According to DD-r2SCAN, Au incorporated on the Hf sublattice (Au_Hf) in ordered Hf0.5Zr0.5O2 [Pc, no. 7] (overall spin moment 0 μB when the defect charge is -3, 1 μB when it is -4) (remark: it has rearranged away from the named sites; one charge is never the lowest (negative U); such values missed their lab check) has a vertical defect-to-conduction-band transition energy, initial charge -4 of 2.28 eV.